When a nanosheet of TaWS4 (-1.5% in-plane uniaxial strain perpendicular to the shortest lattice vector) is calculated with GGA-PBE, the electron work function is 5.77 eV. When In6TeSe2S3 (Cm, No. 8) (under uniaxial strain of -1.2% in the [100] direction) is calculated with PET-MAD-S 1.6+D3(BJ) (machine-learned potential), the volume per atom is 28.7 Å³ per atom. When Pb2AlTaO6 (P4/mmm) (-0.5% biaxial strain in the (001) plane) is calculated with r²SCAN (remark: doubtful), the electron band mass is 0.43 m_e. We ran rev-vdW-DF2 on NbC (P6_3/mmc, No. 194) (remark: without LO-TO splitting) and found that its highest phonon wavenumber at q = 0 (without LO–TO splitting) is 660 cm⁻¹. We ran GGA-PBEsol on Fe2CoPd (Pmmm, No. 47) and found that its crystallographic density D_x is 9.535 g/cm³, its average nearest-neighbor distance is 2.485 Å, its lattice constant a is 2.655 Å, its lattice constant b is 3.418 Å, its lattice constant c is 5.316 Å and its average Pd-site bond length (12 nearest neighbors) is 2.620 Å. When HfZrN (Cmmm, No. 65) is calculated with r2SCAN+SOC, the volume per atom is 15.7 Å³ per atom. When GeS (R3m, No. 160) is calculated with LDA, the heat of formation is -0.37 eV/atom. Measurements on GeS (Pnma) find a formation enthalpy of -69 kJ/mol (298 K). We ran GGA-PBEsol on ZrTi2Si2Ge (Cmmm, No. 65) (5 GPa) and found that its volume per atom is 15.2 Å³ per atom. When Ca2ZrSnO6 (P4/mmm, No. 123) is calculated with PET-MAD-S 1.6+D3(BJ) (machine-learned potential), the volume per atom is 13.3 Å³ per atom. We ran GGA-PBEsol on TiTaVSi6 (P2) (-3% biaxial strain in the (001) plane) and found that its N(E) within ~0.2 eV of E_F is 0.266 states/eV per atom, its strain energy E_s is 37.77 meV atom⁻¹ and its mean biaxial stress (tension positive) is -15.53 GPa. We ran rev-vdW-DF2 on ordered InSe0.75S0.25 (P3m1, No. 156) and found that its calculated minimum vertical band gap is 0.233 eV. When AgLiTa2S6 (Cmmm, No. 65) is calculated with GGA-PBEsol, the calculated bandgap energy is 0.00 eV. When LT-TiPtGe (ε_biax = +1.6% in the (001) plane, all other strains zero) is calculated with PBE+SOC, the calculated bandgap energy is 0.64 eV. We ran GGA-PBEsol on Y3GaO6 (Cmc21) (+0.5% uniaxial strain along [001]) (remark: doubtful) and found that its harmonic mean of the directional hole effective masses is 1.912 m_e. When a nanosheet of ordered W0.5Mo0.5S2 (fixed WMoSe4 cell) is calculated with GGA-PBE, the calculated bandgap energy is 0.84 eV. When ordered Sn0.25Ge0.75Te (C2/m, No. 12) is calculated with HSE, the calculated bandgap energy is 0.42 eV.